DFT results

Calculations on an O atom (neighbours Zn at 1.98 Å (which has 4 O), Zn at 1.99 Å (5 O), In at 2.04 Å (4 O), Zn at 2.18 Å (4 O); 3.21 Å from the defect) at an O vacancy (charge +2; the missing O was bonded to 2 In and 1 Ga; nearest metals Ga at 1.9 Å, In at 2.4 Å, In at 2.6 Å, Ga at 3.5 Å and Ga at 3.5 Å) in amorphous InGaZnO4 (cooled at 270 K/ps) with HSE06 on r2SCAN geometries (remark: such values missed their lab check; a learned potential made the glass) yield an electric quadrupole coupling constant C_Q of the O-17 nucleus of -4.01 MHz and an asymmetry parameter η of the electric field gradient tensor of 0.73. With r2SCAN+rVV10, we obtain for the reaction Si-CH3 + H2O → Si-OH + CH4 of one molecule with one Si-CH3 bond in low-k organosilicate glass (SiCOH) with a 1:3 CH3:Si ratio (Si30C10O55H30 supercell) (at one 1.83 Å bond picked for a low product, with the attacked Si bonded to 3 O and 1 C, and the leaving C to 3 H and 1 Si at angles of 109°, 112° and 113° to the bond, in the product) (remark: the glass is a bond-switching model) a d(Si–O) between the attacked atom and the O from the molecule of 1.61 Å. Calculations on Pd_Si in Si (spin state with total moment 0 μB for defect charge 0 and 1 μB for defect charge -1) with HISS (remark: the spin is unsure; this method missed its lab check) yield a (0/1-) thermodynamic transition level above the valence band edge of 1.04 eV and a (0/1-) thermodynamic transition level below the conduction band edge of 0.39 eV. Experiment gives Si (Fd-3m) a defect level above the valence band of 0.34 eV (for Pd, acceptor, atomic configuration uncertain, Hall effect or DLTS) and a defect level below the conduction band of 0.23 eV (for Pd, acceptor, -/0). With r2SCAN on r2SCAN+rVV10 geometries, we obtain for a surface Pt atom (bonded to 9 Pt, and to Cl of the adsorbate; level with the adsorbate-free surface's top heavy atom; one of 4 alike) beside the adsorbed product of the step HfCl4 → HfCl3* + Cl* on bare Pt(111) (coverage 0.94 per nm²) (remark: the program warned about the relaxation's electronic state; the product may have lower forms) a net Bader charge of the platinum atom in the ground state of 0.05 e, a Bader charge on core-ionised Pt, counting the hole's positive charge of 0.09 e and a full span of initial-state Pt 4f7/2 XPS shifts within the set of like atoms (highest − lowest) of 0.11 eV. With HISS, we obtain for Re_Zr in monoclinic ZrO2 (P2_1/c, monoclinic) (spin state with total moment 2 μB for defect charge +1 and 3 μB for defect charge 0) (remark: a lower electronic state was found; such values missed their lab check) a luminescence band width at 0 K for capture of an electron by the defect with charge +1 of 0.60 eV. With scalar-relativistic r2SCAN, we obtain for an isolated pair of neutral Ti and Ni atoms (lowest electronic state found, classical scattering by the repulsive part of the potential, by centre-of-mass energy) (remark: not checked against measurements) a momentum-transfer cross section at 100 eV of 2.98 Å², a momentum-transfer cross section at 300 eV of 1.85 Å², a momentum-transfer cross section at 1000 eV of 1.01 Å² and a momentum-transfer cross section at 3000 eV of 0.520 Å². Calculations on the reaction N-[C4H8O]* + RuCp2 → N-Ru(C5H5)* + [C4H8O]C5H5* (RuCp2 = bis(cyclopentadienyl)ruthenium) at a full inhibitor layer of butanal (bound by butanal → C4H8O*; 0.9 per nm²) on a-Si3N4 surface bearing 4.3 NH2 groups and 4.3 NH groups per nm² (surface cell area 1.16 nm², p = 10 Pa) with transition-state theory on rev-vdW-DF2//r2SCAN+rVV10 (remark: not checked against measurements; a higher saddle may lie on the way; from a constrained structure, not a true saddle; its edge-sharing tetrahedra may be unusually reactive; one patch of a glass that a learned potential made; the product can fall back, so it assumes a further step that takes 1 s; the slab has a lower form; with estimated vibrations) yield a log10 of the net rate per site in s⁻¹ at 150 °C, ignoring competing reactions of -35.7, a log10 of the net rate per site in s⁻¹ at 250 °C, ignoring competing reactions of -30.0 and a log10 of the net rate per site in s⁻¹ at 350 °C, ignoring competing reactions of -27.3. Calculations on randomly located nickel vacancy defects (V_Ni) in Ni2Si (Pnma, orthorhombic) (Ni-site fraction 9%, overall site fraction 6.2/100) with LDA on PBEsol geometries yield a density of states at the Fermi level of 0.44 states/(eV atom). With r²SCAN, we obtain for a Ga atom (bonded to 4 O; 3.43 Å from the defect) (the lower in coupling of 2 such) at an O vacancy holding one H (charge -1; as H on metal; the missing O was bonded to 4 Ga; nearest metals Ga at 1.2 Å, Ga at 1.5 Å, Ga at 3.2 Å, Ga at 3.4 Å and Ga at 3.4 Å) in amorphous Ga2O3 (remark: such values missed their lab check; a learned potential made the glass; metals trap two of the electrons, and in HSE06 such forms are almost never as stable as charge +1) a ⁷¹Ga quadrupole coupling C_Q (eQV_zz/h) of -25.6 MHz and an asymmetry parameter η of the electric field gradient tensor of 0.51. With r²SCAN, we obtain for cleavage through a sheet of Y on Cu sites in the (111) plane of Cu (Fm-3m) (4.52 Y per nm² or 1 per 4 primitive cells of the plane, neutral cell, cut between atomic planes 2.06 Å apart, with Y on the relaxed surface after cleaving) a net Bader charge of yttrium of 1.55 e, a minimum Y-Cu distance of 2.771 Å and an Y height above the topmost host atom of 1.14 Å. With ωB97X-D3(BJ), we obtain for gaseous GaCl2(dmae) (name: dichloro(2-dimethylaminoethoxo)gallium) a q_Hirshfeld(Ga) of 0.46 e, a Hirshfeld charge per Cl atom of -0.25 e and a Hirshfeld charge on the 2-dimethylaminoethoxo ligand of 0.04 e. With r2SCAN-D4/SMD//B3LYP-D4 with no outer waters, we obtain for the reaction [Sb(OH)3] + HF ⇌ [SbF(OH)2(H2O)] in aqueous solution (remark: not checked against measurements, and ωB97M-V/SMD's mean absolute error on binding constants is 8.1 log units) a common logarithm of the reaction equilibrium constant at 25 °C of 5.7.